Calculated properties

double perovskite La$_2$NiTiO$_6$, at a temperature of 300 K by r2SCAN+U => frequency below which phonons contribute 50% of κ$_L$ 53 cm^-1, frequency below which phonons contribute 90% of κ$_L$ 176 cm^-1
In$_2$GeS$_4$ (space group Pnma) by r2SCAN with spin–orbit coupling (remark: The undoped crystal's own electrons and holes change the coefficient by 10 μV/K or more up to 10¹⁸ per cm³ at 900 K, and the second set's often at heavier doping and lower temperature too. Those values hang on the gap, and on giving electrons and holes the same relaxation time. r2SCAN usually makes a gap too narrow. HSE06 gives these bands a gap of 1.30 eV) => n$_i$ at 600 K 5.2e+15 cm^-3, n$_i$ at 900 K 2e+17 cm^-3
Ti$_3$GeO$_8$ (space group C222) by r2SCAN meta-GGA => mean α$_L$ (1300 K) 6.9 ppm/K
Cu$_2$GaAlSe$_4$ (space group I$\bar{4}$) by HSE06 with spin–orbit coupling => n$_i$ at 900 K 5.3e+14 cm^-3